At the r2SCAN level, ScPdPt in Cmcm shows a mean Bader basin volume (Sc) of 10.1 Å³, a mean Bader basin volume (Pd) of 18.1 Å³ and a mean Bader basin volume (Pt) of 22.9 Å³.
According to r2SCAN+rVV10, Rb2Sn3Cl8 in C2/m has a mean Bader basin volume (Rb) of 29.0 Å³, a mean Bader basin volume (Sn) of 22.3 Å³ and a mean Bader basin volume (Cl) of 34.5 Å³.
According to r2SCAN+rVV10, orthorhombic copper germanate has a mean Bader basin volume (Cu) of 10.2 Å³, a mean Bader basin volume (Ge) of 7.6 Å³ and a mean Bader basin volume (O) of 13.5 Å³.
According to r2SCAN+rVV10, NaIBr3 in P-1 has a mean Bader basin volume (Na) of 10.4 Å³, a mean Bader basin volume (I) of 37.9 Å³ and a mean Bader basin volume (Br) of 38.0 Å³.
According to r2SCAN, Mg2Pd8Bi in C2/m has a mean Bader basin volume (Mg) of 5.5 Å³, a mean Bader basin volume (Pd) of 18.3 Å³ and a mean Bader basin volume (Bi) of 18.6 Å³.
According to r2SCAN, CaPtZn2Si in Imm2 has a mean Bader basin volume (Ca) of 13.6 Å³, a mean Bader basin volume (Pt) of 25.6 Å³, a mean Bader basin volume (Zn) of 16.1 Å³ and a mean Bader basin volume (Si) of 17.6 Å³.
According to r2SCAN, MgAgAl in Pnma has a mean Bader basin volume (Mg) of 6.7 Å³, a mean Bader basin volume (Ag) of 32.0 Å³ and a mean Bader basin volume (Al) of 16.0 Å³.
According to r2SCAN+rVV10, C36H44 in P-1 has a mean Bader basin volume (C) of 9.5 Å³ and a mean Bader basin volume (H) of 6.7 Å³.
According to r2SCAN, SrNiAl4 in Cmcm has a mean Bader basin volume (Sr) of 17.6 Å³, a mean Bader basin volume (Ni) of 28.1 Å³ and a mean Bader basin volume (Al) of 16.5 Å³.
According to r2SCAN, CaLaPdPt in Amm2 has a mean Bader basin volume (Ca) of 13.9 Å³, a mean Bader basin volume (La) of 22.9 Å³, a mean Bader basin volume (Pd) of 28.0 Å³ and a mean Bader basin volume (Pt) of 31.8 Å³.
According to r2SCAN, ZrCoRhSi2 in I-4m2 has a mean Bader basin volume (Zr) of 13.9 Å³, a mean Bader basin volume (Co) of 12.6 Å³, a mean Bader basin volume (Rh) of 18.4 Å³ and a mean Bader basin volume (Si) of 13.4 Å³.
According to r2SCAN, Zr3Ag5 in P4/mmm has a mean Bader basin volume (Zr) of 20.5 Å³ and a mean Bader basin volume (Ag) of 18.8 Å³.
At the r2SCAN level, ordered VW0.5Mo0.5 in Fm-3m shows a mean Bader basin volume (V) of 10.4 Å³, a mean Bader basin volume (W) of 19.5 Å³ and a mean Bader basin volume (Mo) of 17.1 Å³.
At the r2SCAN level, ScPd6Ge in Amm2 shows a mean Bader basin volume (Sc) of 9.7 Å³, a mean Bader basin volume (Pd) of 16.4 Å³ and a mean Bader basin volume (Ge) of 14.1 Å³.
According to r2SCAN+rVV10, CaZnBi2 in I4/mmm has a mean Bader basin volume (Ca) of 15.3 Å³, a mean Bader basin volume (Zn) of 18.6 Å³ and a mean Bader basin volume (Bi) of 37.2 Å³.
At the r2SCAN level, SrIn4Ga3 in P4/mmm shows a mean Bader basin volume (Sr) of 21.5 Å³, a mean Bader basin volume (In) of 26.9 Å³ and a mean Bader basin volume (Ga) of 23.6 Å³.
At the r2SCAN+rVV10 level, LaZnCl5 in C2/c shows a mean Bader basin volume (La) of 21.0 Å³, a mean Bader basin volume (Zn) of 12.6 Å³ and a mean Bader basin volume (Cl) of 35.0 Å³.
According to r2SCAN+U+rVV10, Cs2CoPdO4 in C2/m has a mean Bader basin volume (Cs) of 35.9 Å³, a mean Bader basin volume (Co) of 13.6 Å³, a mean Bader basin volume (Pd) of 18.3 Å³ and a mean Bader basin volume (O) of 16.0 Å³.
According to r2SCAN, SrAg2TiS4 in I222 has a mean Bader basin volume (Ag) of 20.5 Å³, a mean Bader basin volume (Sr) of 19.9 Å³, a mean Bader basin volume (Ti) of 10.0 Å³ and a mean Bader basin volume (S) of 28.0 Å³.
At the r2SCAN level, K3AuO2 in P42/mnm shows a mean Bader basin volume (K) of 21.1 Å³, a mean Bader basin volume (Au) of 34.6 Å³ and a mean Bader basin volume (O) of 17.9 Å³.
At the r2SCAN level, Sr6Ag5 in Immm shows a mean Bader basin volume (Sr) of 23.7 Å³ and a mean Bader basin volume (Ag) of 42.7 Å³.
At the r2SCAN+rVV10 level, CsSn2Br5 in I4/mcm shows a mean Bader basin volume (Cs) of 36.3 Å³, a mean Bader basin volume (Sn) of 23.9 Å³ and a mean Bader basin volume (Br) of 37.2 Å³.
At the r2SCAN+rVV10 level, LaAgSe2 in Cc shows a mean Bader basin volume (Ag) of 23.6 Å³, a mean Bader basin volume (La) of 21.5 Å³ and a mean Bader basin volume (Se) of 32.8 Å³.
At the r2SCAN level, Ti3CSb in Cmcm shows a mean Bader basin volume (Ti) of 11.2 Å³, a mean Bader basin volume (C) of 14.2 Å³ and a mean Bader basin volume (Sb) of 28.7 Å³.